HSE06 hybrid DFT predicts that the Cl interstitial in cubic yttrium sesquioxide (Ia-3) (remark: a lower state may be missing; the guest may have taken a host atom's site; a further charge may be stable; this method missed its lab check) has a most positive stable charge state of 1 e and a lowest charge state that is stable of -1 e.
HSE06 hybrid DFT gives Ge substituting for Sb in InSb (indium monoantimonide) (remark: this method missed its lab check) a most positive stable charge state of 0.00 e and a lowest charge state that is stable of -1 e.
DD-RSH-CAM gives Ba substituting for Ce in ceria (ceric oxide) a most positive stable charge state of 2 e and a lowest charge state that is stable of -2 e.
HSE06 hybrid DFT predicts that the H interstitial in α-aluminum(III) oxide (R-3c) has a most positive stable charge state of 1 e and a lowest charge state that is stable of -1 e.
DD-RSH-CAM gives interstitial Cu in 3C-SiC (F-43m) (remark: a lower state may be missing; this method missed its lab check) a most positive stable charge state of 1 e and a lowest charge state that is stable of 0.00 e.
DD-RSH-CAM predicts that Be substituting for Si in β-trisilicon tetranitride (remark: a further charge may be stable) has a most positive stable charge state of 0.00 e and a lowest charge state that is stable of -2 e.
DD-RSH-CAM predicts that In substituting for Zr in ferroelectric orthorhombic zirconium(IV) oxide (remark: this method missed its lab check) has a most positive stable charge state of 1 e and a lowest charge state that is stable of -1 e.
r2SCAN with HSE06 band edges gives interstitial H in Dy2O3 (Ia-3) (remark: a lower state may be missing; a charge may not be stable; a further charge may be stable) a most positive stable charge state of 1 e and a lowest charge state that is stable of -1 e.